Relaxed structures from a DFT study of interstitial Ga at the 90° Shockley partial in Si (Fd-3m)

They can include metastable forms and reference structures, such as a clean host or a free molecule. Learned potentials proposed many of the starting structures, and made any amorphous part.

The defect in the dipole's cell (GaSi576, charge +1), relaxed in r2SCAN:
577
Lattice="18.8433 -18.9121 -0.0004 21.0148 18.9121 -0.0003 0 0 15.3992" pbc="T T T"
Si 16.471 -12.965 0.047
Si 23.088 -12.991 0.043
Si 18.688 -12.19 0.039
Si 25.26 -12.158 0.034
Si 11.93 -9.84 0.035
Si 14.171 -9.044 0
Si 9.706 -5.786 0.048
Si 30.72 5.802 0.049
Si 26.254 9.058 0.002
Si 28.493 9.859 0.035
Si 15.168 12.173 0.034
Si 21.756 12.211 0.038
Si 17.344 13.001 0.042
Si 23.971 12.998 0.048
Si 21.018 -16.152 0.102
Si 16.654 -15.318 0.088
Si 7.476 -6.654 0.053
Si 9.697 -3.37 0.068
Si 31.767 -2.897 0.126
Si 5.071 -2.749 0.108
Si 35.445 2.83 0.114
Si 8.651 2.897 0.126
Si 30.716 3.381 0.072
Si 4.349 3.569 0.101
Si 32.949 6.674 0.052
Si 17.251 15.355 0.095
Si 23.875 15.357 0.091
Si 19.438 16.137 0.096
Si 38.022 -0.42 0.175
Si 2.49 0.403 0.192
Si 35.777 0.402 0.24
Si 4.746 -0.393 0.26
Ga 33.344 1.426 0.377
Si 31.268 -0.631 0.539
Si 9.094 0.619 0.532
Si 11.362 0.629 1.421
Si 29.016 -0.628 1.454
Si 15.743 -0.395 1.687
Si 18.005 0.397 1.749
Si 24.67 0.405 1.693
Si 26.363 -5.932 1.841
Si 26.415 -3.595 1.804
Si 13.149 -3.472 1.822
Si 19.897 -3.539 1.823
Si 28.628 -2.914 1.789
Si 15.448 -2.74 1.816
Si 22.132 -2.734 1.813
Si 22.408 -0.385 1.752
Si 18.284 2.746 1.812
Si 24.965 2.75 1.821
Si 11.779 2.91 1.781
Si 27.264 3.485 1.831
Si 13.992 3.597 1.799
Si 20.519 3.552 1.824
Si 14.055 5.935 1.839
Si 15.3 -9.827 1.93
Si 21.948 -9.843 1.916
Si 28.521 -9.798 1.862
Si 17.532 -9.048 1.917
Si 24.143 -9.039 1.905
Si 30.736 -6.786 1.858
Si 17.56 -6.686 1.874
Si 24.158 -6.697 1.863
Si 13.085 -5.852 1.878
Si 19.792 -5.897 1.864
Si 20.629 5.912 1.864
Si 27.334 5.864 1.883
Si 16.259 6.706 1.862
Si 22.862 6.702 1.875
Si 9.689 6.798 1.857
Si 16.281 9.05 1.903
Si 22.898 9.065 1.917
Si 11.905 9.809 1.862
Si 25.129 9.848 1.93
Si 18.477 9.856 1.915
Si 17.722 -16.142 2.039
Si 19.914 -15.344 2.023
Si 13.098 -12.97 1.992
Si 19.794 -12.989 1.972
Si 15.334 -12.195 1.971
Si 21.991 -12.196 1.962
Si 10.813 -9.022 1.962
Si 10.827 -6.617 1.961
Si 32.915 -5.978 1.965
Si 6.319 -5.886 1.983
Si 32.85 -3.644 2.04
Si 6.248 -3.514 2.021
Si 34.979 -2.75 2.018
Si 8.468 -2.649 2.029
Si 5.445 2.768 2.037
Si 7.573 3.661 2.039
Si 7.511 5.992 1.966
Si 29.592 6.629 1.963
Si 29.61 9.035 1.961
Si 18.442 12.21 1.961
Si 25.108 12.219 1.968
Si 20.642 12.999 1.971
Si 20.542 15.353 2.023
Si 22.737 16.151 2.025
Si 1.424 -0.401 2.112
Si 39.033 0.411 2.113
Si 31.937 2.706 2.096
Si 34.211 3.58 2.07
Si 34.617 -0.39 2.207
Si 5.811 0.421 2.209
Si 8.09 -0.311 2.391
Si 32.259 0.289 2.456
Si 12.375 -0.304 3.416
Si 28.021 0.311 3.444
Si 25.732 -0.399 3.599
Si 14.668 0.406 3.587
Si 29.635 -3.754 3.74
Si 16.55 -3.537 3.747
Si 23.193 -3.532 3.743
Si 18.811 -2.749 3.745
Si 25.414 -2.744 3.722
Si 12.025 -2.645 3.739
Si 19.079 -0.398 3.681
Si 21.333 0.41 3.682
Si 14.998 2.75 3.715
Si 21.604 2.761 3.746
Si 17.22 3.541 3.74
Si 10.777 3.758 3.732
Si 18.641 -9.837 3.847
Si 25.225 -9.826 3.835
Si 27.422 -9.053 3.789
Si 20.855 -9.047 3.836
Si 14.198 -6.663 3.808
Si 20.881 -6.689 3.794
Si 27.419 -6.734 3.771
Si 29.638 -6.059 3.773
Si 16.452 -5.899 3.794
Si 23.095 -5.888 3.784
Si 28.368 2.653 3.756
Si 23.864 3.55 3.752
Si 17.324 5.897 3.781
Si 23.968 5.912 3.796
Si 10.782 6.063 3.77
Si 13 6.74 3.768
Si 19.538 6.702 3.793
Si 26.222 6.678 3.812
Si 13.002 9.061 3.789
Si 19.571 9.06 3.835
Si 15.198 9.837 3.833
Si 21.786 9.851 3.847
Si 16.575 -15.339 3.949
Si 16.464 -12.981 3.903
Si 23.087 -12.992 3.894
Si 18.679 -12.196 3.891
Si 25.259 -12.159 3.884
Si 11.928 -9.838 3.888
Si 14.17 -9.044 3.852
Si 7.476 -6.654 3.902
Si 9.706 -5.786 3.898
Si 9.697 -3.37 3.917
Si 30.711 5.812 3.908
Si 32.944 6.677 3.916
Si 26.254 9.059 3.851
Si 28.493 9.859 3.885
Si 15.168 12.171 3.883
Si 21.756 12.21 3.89
Si 17.338 13.011 3.886
Si 23.97 12.998 3.898
Si 17.238 15.368 3.942
Si 23.874 15.358 3.942
Si 19.418 16.164 3.948
Si 21.02 -16.151 3.956
Si 31.764 -2.898 3.983
Si 5.07 -2.749 3.958
Si 37.945 -0.391 4.035
Si 2.49 0.403 4.045
Si 35.377 2.775 3.988
Si 8.652 2.897 3.976
Si 30.682 3.398 3.982
Si 4.351 3.569 3.952
Si 4.745 -0.393 4.111
Si 35.687 0.42 4.113
Si 31.271 -0.642 4.447
Si 9.094 0.619 4.381
Si 29.013 -0.632 5.306
Si 11.363 0.628 5.271
Si 15.743 -0.394 5.537
Si 24.663 0.406 5.548
Si 28.626 -2.917 5.641
Si 22.404 -0.386 5.603
Si 18.004 0.397 5.599
Si 11.779 2.91 5.63
Si 13.993 3.597 5.648
Si 28.521 -9.799 5.712
Si 30.736 -6.79 5.708
Si 17.558 -6.689 5.724
Si 24.157 -6.698 5.714
Si 13.085 -5.852 5.729
Si 19.79 -5.899 5.715
Si 26.362 -5.933 5.692
Si 26.414 -3.598 5.655
Si 13.149 -3.471 5.672
Si 19.895 -3.54 5.674
Si 15.448 -2.74 5.666
Si 22.13 -2.735 5.665
Si 18.283 2.746 5.662
Si 24.959 2.751 5.675
Si 27.256 3.487 5.689
Si 20.518 3.553 5.675
Si 14.055 5.935 5.688
Si 20.629 5.912 5.714
Si 27.333 5.867 5.734
Si 16.26 6.704 5.711
Si 22.861 6.702 5.725
Si 9.689 6.797 5.707
Si 11.904 9.806 5.712
Si 13.093 -13.007 5.841
Si 19.791 -12.992 5.822
Si 15.322 -12.204 5.821
Si 21.988 -12.198 5.812
Si 15.296 -9.834 5.78
Si 21.947 -9.845 5.766
Si 17.527 -9.052 5.767
Si 10.812 -9.019 5.814
Si 24.142 -9.04 5.755
Si 10.827 -6.615 5.812
Si 32.915 -5.986 5.815
Si 6.319 -5.886 5.832
Si 7.511 5.991 5.816
Si 29.589 6.638 5.821
Si 16.282 9.048 5.752
Si 29.608 9.042 5.813
Si 22.897 9.065 5.767
Si 25.129 9.849 5.78
Si 18.476 9.859 5.762
Si 18.439 12.215 5.806
Si 25.107 12.219 5.817
Si 20.638 13.005 5.817
Si 17.706 -16.14 5.88
Si 19.902 -15.347 5.87
Si 32.856 -3.655 5.89
Si 6.248 -3.514 5.87
Si 34.982 -2.755 5.881
Si 8.468 -2.648 5.878
Si 31.957 2.663 5.902
Si 5.446 2.768 5.887
Si 34.176 3.534 5.887
Si 7.574 3.66 5.889
Si 20.534 15.36 5.865
Si 22.732 16.152 5.873
Si 1.413 -0.401 5.958
Si 39.018 0.411 5.956
Si 34.611 -0.409 6.054
Si 5.812 0.421 6.059
Si 8.091 -0.311 6.24
Si 32.332 0.326 6.249
Si 12.376 -0.304 7.266
Si 28.024 0.315 7.291
Si 25.735 -0.398 7.448
Si 14.668 0.407 7.437
Si 19.077 -0.398 7.531
Si 21.33 0.411 7.534
Si 27.422 -9.052 7.639
Si 20.881 -6.69 7.644
Si 27.421 -6.733 7.621
Si 29.641 -6.058 7.621
Si 16.452 -5.9 7.644
Si 23.095 -5.888 7.634
Si 29.643 -3.753 7.587
Si 16.549 -3.537 7.597
Si 23.194 -3.531 7.594
Si 18.81 -2.749 7.595
Si 25.415 -2.743 7.572
Si 12.026 -2.645 7.588
Si 28.389 2.656 7.599
Si 14.998 2.75 7.565
Si 21.601 2.762 7.597
Si 17.219 3.541 7.59
Si 23.861 3.551 7.604
Si 10.778 3.757 7.581
Si 17.324 5.898 7.632
Si 23.966 5.913 7.646
Si 10.782 6.062 7.62
Si 13 6.739 7.618
Si 19.537 6.703 7.642
Si 13.003 9.058 7.638
Si 16.46 -12.986 7.75
Si 23.087 -12.992 7.743
Si 18.675 -12.2 7.74
Si 25.259 -12.159 7.734
Si 11.93 -9.843 7.736
Si 18.639 -9.84 7.697
Si 25.226 -9.826 7.684
Si 14.169 -9.045 7.701
Si 20.854 -9.048 7.685
Si 14.198 -6.664 7.658
Si 9.706 -5.784 7.748
Si 26.22 6.68 7.662
Si 19.57 9.062 7.682
Si 26.253 9.06 7.701
Si 15.2 9.831 7.682
Si 21.785 9.853 7.695
Si 28.491 9.864 7.735
Si 15.171 12.163 7.731
Si 21.754 12.212 7.736
Si 17.341 13.003 7.739
Si 23.97 12.999 7.747
Si 21.016 -16.152 7.801
Si 16.56 -15.345 7.794
Si 7.475 -6.651 7.752
Si 9.697 -3.369 7.767
Si 31.769 -2.888 7.822
Si 5.069 -2.749 7.807
Si 35.362 2.761 7.816
Si 8.653 2.896 7.825
Si 30.72 3.387 7.782
Si 4.348 3.568 7.8
Si 30.716 5.803 7.753
Si 32.948 6.671 7.758
Si 17.242 15.355 7.794
Si 23.873 15.358 7.789
Si 19.419 16.162 7.798
Si 37.947 -0.393 7.887
Si 2.487 0.403 7.888
Si 4.744 -0.393 7.957
Si 35.688 0.405 7.952
Si 31.326 -0.61 8.229
Si 9.095 0.618 8.23
Si 29.057 -0.621 9.133
Si 11.363 0.628 9.121
Si 15.742 -0.394 9.387
Si 18.003 0.397 9.45
Si 24.664 0.407 9.395
Si 26.367 -5.927 9.541
Si 26.425 -3.589 9.503
Si 13.149 -3.472 9.522
Si 19.896 -3.54 9.524
Si 28.64 -2.904 9.485
Si 15.448 -2.74 9.516
Si 22.13 -2.735 9.514
Si 22.404 -0.385 9.452
Si 18.283 2.746 9.512
Si 24.964 2.752 9.521
Si 11.779 2.91 9.481
Si 27.264 3.487 9.528
Si 13.993 3.596 9.499
Si 20.517 3.553 9.525
Si 14.055 5.935 9.539
Si 15.296 -9.835 9.63
Si 21.948 -9.843 9.615
Si 28.521 -9.8 9.561
Si 17.527 -9.052 9.616
Si 24.143 -9.038 9.604
Si 30.736 -6.792 9.556
Si 17.558 -6.69 9.573
Si 24.161 -6.695 9.563
Si 13.085 -5.852 9.578
Si 19.79 -5.899 9.564
Si 20.628 5.913 9.564
Si 27.334 5.867 9.582
Si 16.259 6.704 9.562
Si 22.861 6.703 9.575
Si 9.689 6.796 9.556
Si 16.282 9.048 9.604
Si 22.897 9.065 9.615
Si 11.904 9.804 9.561
Si 25.128 9.849 9.63
Si 18.477 9.854 9.613
Si 17.706 -16.141 9.721
Si 19.902 -15.347 9.716
Si 13.094 -13.011 9.685
Si 19.792 -12.992 9.669
Si 15.321 -12.205 9.668
Si 21.989 -12.197 9.661
Si 10.813 -9.02 9.66
Si 10.827 -6.616 9.661
Si 32.917 -5.992 9.659
Si 6.319 -5.885 9.682
Si 32.859 -3.663 9.724
Si 6.248 -3.514 9.719
Si 34.985 -2.762 9.729
Si 8.468 -2.648 9.728
Si 31.959 2.663 9.736
Si 5.447 2.768 9.733
Si 34.182 3.529 9.725
Si 7.575 3.66 9.737
Si 7.511 5.991 9.665
Si 29.59 6.639 9.661
Si 29.608 9.041 9.66
Si 18.442 12.208 9.656
Si 25.107 12.219 9.666
Si 20.64 13.002 9.667
Si 20.538 15.358 9.712
Si 22.735 16.151 9.722
Si 1.42 -0.401 9.806
Si 39.028 0.411 9.8
Si 34.623 -0.415 9.899
Si 5.812 0.421 9.905
Si 8.091 -0.311 10.089
Si 32.346 0.325 10.073
Si 12.375 -0.304 11.116
Si 28.037 0.316 11.123
Si 25.743 -0.396 11.292
Si 14.668 0.407 11.287
Si 29.638 -3.763 11.433
Si 16.55 -3.537 11.447
Si 23.197 -3.53 11.442
Si 18.81 -2.749 11.445
Si 25.419 -2.74 11.418
Si 12.025 -2.645 11.438
Si 19.078 -0.398 11.381
Si 21.332 0.411 11.383
Si 14.998 2.75 11.416
Si 28.388 2.658 11.444
Si 21.604 2.762 11.446
Si 17.219 3.541 11.441
Si 10.777 3.757 11.431
Si 18.641 -9.838 11.545
Si 25.225 -9.826 11.533
Si 27.421 -9.054 11.488
Si 14.17 -9.045 11.55
Si 20.855 -9.047 11.535
Si 14.198 -6.664 11.507
Si 20.883 -6.689 11.493
Si 27.419 -6.736 11.469
Si 29.638 -6.065 11.47
Si 16.452 -5.9 11.493
Si 23.097 -5.886 11.483
Si 23.865 3.551 11.451
Si 17.324 5.898 11.482
Si 23.968 5.913 11.496
Si 10.782 6.062 11.47
Si 13 6.74 11.468
Si 19.537 6.702 11.494
Si 26.222 6.679 11.512
Si 13.002 9.06 11.489
Si 19.57 9.06 11.534
Si 15.199 9.835 11.533
Si 21.786 9.85 11.545
Si 21.024 -16.152 11.644
Si 16.57 -15.343 11.637
Si 16.464 -12.984 11.596
Si 23.088 -12.991 11.591
Si 18.679 -12.198 11.588
Si 25.26 -12.159 11.583
Si 11.93 -9.841 11.584
Si 7.476 -6.653 11.602
Si 9.706 -5.785 11.597
Si 9.697 -3.37 11.617
Si 30.711 3.401 11.605
Si 4.353 3.569 11.647
Si 30.715 5.812 11.596
Si 32.947 6.673 11.599
Si 26.254 9.059 11.551
Si 28.493 9.86 11.585
Si 15.169 12.169 11.583
Si 21.757 12.209 11.584
Si 17.343 12.998 11.588
Si 23.971 12.997 11.597
Si 17.248 15.35 11.638
Si 23.876 15.357 11.638
Si 19.425 16.158 11.646
Si 31.771 -2.921 11.658
Si 5.072 -2.749 11.657
Si 37.963 -0.397 11.729
Si 2.495 0.404 11.734
Si 35.376 2.76 11.653
Si 8.651 2.896 11.675
Si 4.749 -0.393 11.807
Si 35.71 0.406 11.786
Si 31.289 -0.654 12.002
Si 9.093 0.618 12.081
Si 29.045 -0.623 12.979
Si 11.362 0.629 12.971
Si 15.743 -0.395 13.237
Si 24.671 0.406 13.242
Si 28.64 -2.907 13.332
Si 22.409 -0.385 13.301
Si 18.004 0.397 13.3
Si 11.778 2.91 13.331
Si 13.992 3.597 13.349
Si 28.521 -9.798 13.411
Si 30.736 -6.788 13.408
Si 17.559 -6.689 13.423
Si 24.161 -6.694 13.412
Si 13.085 -5.852 13.428
Si 19.791 -5.898 13.413
Si 26.367 -5.927 13.39
Si 26.424 -3.589 13.351
Si 13.149 -3.472 13.371
Si 19.897 -3.539 13.373
Si 15.448 -2.74 13.365
Si 22.133 -2.734 13.363
Si 18.284 2.746 13.362
Si 24.967 2.751 13.37
Si 27.267 3.485 13.378
Si 20.519 3.553 13.375
Si 14.054 5.935 13.389
Si 20.629 5.912 13.414
Si 27.336 5.865 13.432
Si 16.259 6.705 13.412
Si 22.862 6.702 13.425
Si 9.689 6.798 13.406
Si 11.905 9.808 13.412
Si 13.092 -13.002 13.53
Si 19.795 -12.989 13.518
Si 15.324 -12.205 13.514
Si 21.992 -12.195 13.51
Si 15.296 -9.834 13.479
Si 21.949 -9.842 13.464
Si 17.529 -9.052 13.465
Si 10.813 -9.021 13.51
Si 24.145 -9.037 13.454
Si 10.827 -6.617 13.51
Si 32.915 -5.98 13.513
Si 6.319 -5.886 13.533
Si 7.511 5.992 13.515
Si 29.593 6.633 13.512
Si 16.281 9.05 13.454
Si 29.609 9.038 13.512
Si 22.898 9.065 13.466
Si 25.129 9.848 13.48
Si 18.477 9.855 13.464
Si 18.443 12.209 13.508
Si 25.108 12.219 13.517
Si 20.643 12.996 13.515
Si 17.728 -16.142 13.555
Si 19.919 -15.344 13.561
Si 32.857 -3.645 13.585
Si 6.248 -3.514 13.57
Si 34.998 -2.772 13.577
Si 8.468 -2.649 13.578
Si 39.046 0.412 13.636
Si 31.948 2.651 13.557
Si 5.445 2.768 13.585
Si 34.194 3.538 13.559
Si 7.573 3.661 13.588
Si 20.545 15.349 13.557
Si 22.74 16.149 13.571
Si 1.433 -0.402 13.653
Si 34.648 -0.424 13.725
Si 5.811 0.421 13.758
Si 8.09 -0.311 13.94
Si 32.288 0.26 13.855
Si 12.375 -0.304 14.965
Si 28.039 0.313 14.98
Si 25.744 -0.398 15.142
Si 14.668 0.407 15.136
Si 19.08 -0.398 15.23
Si 21.335 0.411 15.232
Si 27.423 -9.051 15.338
Si 20.884 -6.686 15.343
Si 27.421 -6.732 15.319
Si 29.64 -6.056 15.321
Si 16.453 -5.899 15.343
Si 23.098 -5.886 15.332
Si 29.637 -3.75 15.286
Si 16.55 -3.537 15.296
Si 23.197 -3.529 15.291
Si 18.811 -2.749 15.294
Si 25.419 -2.742 15.268
Si 12.025 -2.645 15.288
Si 14.998 2.75 15.265
Si 28.385 2.655 15.298
Si 21.605 2.762 15.295
Si 17.219 3.541 15.29
Si 23.866 3.55 15.3
Si 10.777 3.758 15.281
Si 17.324 5.898 15.332
Si 23.968 5.912 15.345
Si 10.782 6.063 15.32
Si 13.001 6.741 15.318
Si 19.538 6.702 15.343
Si 13.003 9.061 15.339
Si 18.645 -9.832 15.395
Si 25.226 -9.825 15.384
Si 20.859 -9.043 15.385
Si 14.198 -6.664 15.357
Si 26.223 6.678 15.361
Si 19.571 9.06 15.384
Si 15.198 9.838 15.383
Si 21.786 9.851 15.396
